First-principles data

## Na<sub>2</sub>CdSiSe<sub>4</sub> (I-42m, tetragonal), (100)-oriented surface, 11.2 Å thin film
DFT (r2SCAN) results
specific surface energy: 0.22 J m-2

## MgSc2In (Pmmm), neutral In vacancy, 32-atom cell, from the pure elements
r2SCAN+SOC results
remark: doubtful: it includes the strain energy of another functional's geometry
ΔE<sub>f</sub>: 2.73 eV

## TiAgIn (P6<sub>3</sub>/mmc, hexagonal), (11-20)-oriented surface, 7.0 Å thin film
DFT (PBEsol) results
average DOS within approximately ±0.2 eV of the Fermi level: 0.989 states/eV per atom

## Fe5Ga (C2/m), (100) surface, 13.8 Å film
hybrid DFT (HSE06) results
remark: doubtful: it includes the strain energy of another functional's geometry
specific surface energy: 2.07 J m-2

## Sr5Pd2Ag (Fmmm)
optB88-vdW results
average DOS within approximately ±0.4 eV of the Fermi level: 0.609 states/eV per atom

## CdZn<sub>2</sub>S<sub>2</sub>Te (P3m1, trigonal), neutral Te-site vacancy, 24-site supercell, all Δμ = 0 relative to the elemental phases
PET-MAD-S 1.6+D3(BJ) (machine-learned potential) results
ΔE<sub>f</sub>: 3.39 eV

## Pd<sub>12</sub>Zn<sub>3</sub>Bi (P4/mmm, tetragonal)
MGGAC results
average DOS within approximately ±0.4 eV of the Fermi level: 0.711 states/eV per atom

## Sr6Pt2Pd, (10-10) film, about 13 Å thick (on the ordered crystal's own axes)
DFT (PBEsol) results
a-axis length: 7.023 Å
b lattice parameter: 7.324 Å
average nearest-neighbor distance ⟨d<sub>NN</sub>⟩: 2.932 Å
distance between the outermost atomic planes: 10.47 Å

## MgPtSn (F-43m, cubic), neutral Pt antisite on the Sn site, 24-atom supercell
mBEEF results
average DOS within approximately ±0.4 eV of the Fermi level: 0.441 states/eV per atom

## FeBi2SnO6 (P21/c), (010) surface, 12.0 Å film
DFT (r2SCAN) results
magnetic moment per atom: 0.40 μ_B/atom

## platinum monosulfide (P4<sub>2</sub>/m, tetragonal), Ru substitutional on Pt (site 3 of 3), 12.5% Ru doping
DFT (r2SCAN) results
a-axis length: 6.394 Å
cell length c: 6.703 Å
mean dopant-site bond length (CN = 4): 2.349 Å
atomic volume change ΔΩ/Ω<sub>0</sub>: -0.444 %

## In<sub>4</sub>NP<sub>3</sub> (Amm2, orthorhombic), neutral In-site vacancy (next to 4 P), 32-atom supercell
hybrid DFT (HSE06) results
remark: doubtful
total spin moment m<sub>s</sub> of the cell: 0.250 μ_B
maximum spin magnetic moment on a single atom: 0.057 μ_B

## chalcopyrite Ga<sub>0.5</sub>Al<sub>0.5</sub>As (I-42d, tetragonal), (110)-oriented surface, 14.0 Å thin film
HISS+SOC results
conduction band minimum below the vacuum level: 4.14 eV

## Ca<sub>5</sub>Sn<sub>2</sub>Sb (I4/mcm, tetragonal), neutral Sn antisite on the Ca site (9-fold site), 32-atom supercell
DFT (PBEsol) results
average DOS within approximately ±0.4 eV of the Fermi level: 0.378 states/eV per atom

## Y<sub>2</sub>ZrSb<sub>3</sub> (I4/mmm, tetragonal), (110)-oriented surface, 12.0 Å thin film
DFT-LDA results
electron work function: 3.88 eV

## BaV3O8 (P21/m)
DFT (r2SCAN) results
maximum spin magnetic moment on a single atom: 0.703 μ_B

## Na2HgSe2 (I4/mmm), (100) surface, 10.6 Å film
TASK results
theoretical smallest direct gap: 1.316 eV

## LaBr3, (0001) film, about 11 Å thick, with I for the outermost Br
DFT-LDA results
theoretical band gap E<sub>g</sub>: 2.49 eV

## TiP<sub>2</sub>S<sub>6</sub> (R3, rhombohedral), ultrathin sheet, 2 monolayers
r2SCAN+D3(BJ) results
VBM depth below vacuum: 6.63 eV

## In<sub>2</sub>PbF<sub>4</sub> (I4/mmm, tetragonal)
DFT (r2SCAN) results
hole effective mass (harmonic mean over directions): 1.729 mₑ

## Ga5AlP4As2 (Cm), (010) surface, 5.8 Å film
optB88-vdW results
conduction band minimum below the vacuum level: 5.02 eV

## BaMgCuAs2 (I-4m2), (100) surface, 6.3 Å film
MACE-MPA-0 (machine-learned potential) results
specific surface energy: 0.63 J m-2

## MgZnGa<sub>4</sub>O<sub>8</sub> (C2/m, monoclinic), Cd substitutional on Ga (4-fold site), site fraction 1/8
BLYP+D3(BJ) results
remark: doubtful: it includes the strain energy of another functional's geometry
substitution energy E<sub>sub</sub>: 3.34 eV

## M-europium tantalate, F substitutional on O (3-fold site), site fraction 1/16
hybrid DFT (HSE06) results
substitution energy E<sub>sub</sub>: -0.70 eV